Computed values

Calculations on a regular silicon-silicon bond near the interface of SiO$_2$ with (001) silicon (structural model 3) (1.6 Å into the Si from interface 1, at a site bonded to 1 O + 3 Si, Fermi level at the VBM of Si) with r²SCAN (remark: one site in one model; not checked against measurements) yield a ΔE$_f$ for charge +1 relative to the neutral site as built of 1.22 eV and a ΔE$_f$ for charge 0 relative to the neutral site as built of 0.00 eV.
Calculations on a regular Ga atom (as a self-trapping site) near the interface of amorphous SiO2 on amorphous InGaZnO4 (model 2) (6.1 Å into the amorphous InGaZnO4 from interface 2, at a site bonded to 4 O, Fermi level at the VBM of amorphous InGaZnO4) with r²SCAN (remark: one site in one model; not checked against measurements) yield a ΔE$_f$ for charge 0 relative to the neutral site as built of 0.00 eV.
Calculations on a regular carbon-carbon bond close to the polar-face 4H-SiC/SiO$_2$ interface in model 4 (1.1 Å into the 4H-SiC from interface 1, the Si face, (0001), of 4H-SiC against SiO2, at a site bonded to 1 C + 3 Si, Fermi level at the VBM of 4H-SiC) with HISS (remark: one site in one model; the defect moves or rebonds away from this site; not checked against measurements) yield a ΔE$_f$ for charge +2 relative to the neutral site as built of -0.59 eV and a ΔE$_f$ for charge +1 relative to the neutral site as built of 0.64 eV.
With r²SCAN, we obtain for a regular Si atom (as a self-trapping site) near the interface of monoclinic HfO2(001) on amorphous SiO2 (0.6 Å into the amorphous SiO2 from interface 1, at a site bonded to 4 O, Fermi level at the VBM of monoclinic HfO2) (remark: one site in one model; the carrier is trapped on other atoms nearby; not checked against measurements) a ΔE$_f$ for charge +2 relative to the neutral site as built of -0.70 eV, a ΔE$_f$ for charge +1 relative to the neutral site as built of -0.37 eV and a ΔE$_f$ for charge -1 relative to the neutral site as built of 4.84 eV.